Formula  Space group  System  Functional  Atomic volume [Å³/atom]
AuCo9In2  Cmmm  at 6 GPa  SevenNet-l3i5 (machine-learned potential)  13